DFT results

DFT (LDA) gives BiPt2SbSe2 (#6) (remark: doubtful: it includes the strain energy of another functional's geometry) an enthalpy of mixing ΔH_mix from the Pmn21 end members PtSbSe and PtBiSe of -0.200 meV per atom.

DFT-r2SCAN gives Bi3Pt4SbSe4 (#8) an enthalpy of mixing ΔH_mix from the Pmn21 end members PtSbSe and PtBiSe of -3.942 meV per atom.

DFT-r2SCAN predicts that BiPt4Sb3Se4 (#8) has an enthalpy of mixing ΔH_mix from the Pmn21 end members PtSbSe and PtBiSe of -3.099 meV per atom.